DFT results

cyclodecasulfur (S) (C2/c) was studied in the Bethe-Salpeter equation for an X-ray absorption spectrum (on r2SCAN's bands), where its BSE-calculated cross-section σ at the first peak of the sulfur K-edge NEXAFS spectrum equals 0.67 Mb.

SF7B (R3m) was studied in the Bethe-Salpeter equation for an X-ray absorption spectrum (on r2SCAN's bands), where its BSE-calculated cross-section σ at the first peak of the sulfur K-edge NEXAFS spectrum equals 1.49 Mb.